Simulation summary

Crystal; Symmetry; Theory; Atomic volume [A^3/atom]
Ba2Zn4GaSn3; P-4m2, #115; DFT-r2SCAN; 25
BaSr5Ag; P21/m, #11; DFT-r2SCAN; 51
V2Ni3Ru3; Pmmm, #47; DFT-r2SCAN; 12
KGeAsSe3; P21/m, #11; r2SCAN+rVV10; 27